DFT results

Formula	Case	Functional	Bader partial charge on the reacting Cu atom in the transition-state structure [e]	Bader partial charge on the reacting Ru atom in the transition-state structure [e]	Bader partial charge on the reacting O atom in the transition-state structure [e]
bare Cu(111)	reaction RuO4 → RuO3* + O*, 0.88 nm² cell	r2SCAN+rVV10	0.26	1.47	-1.01